Simulation summary

We ran DFT (r2SCAN) on Ir3CoGe2 (space group P-6m2, #187) (at p = 6 GPa) and found that its mean atomic volume is 13.4 A^3/atom.